First-principles data

Calculations on ordered PdBiTe₀.₂₅Se₀.₇₅ (#146) with optB88-vdW yield a formation energy from the elements of -0.31 eV per atom.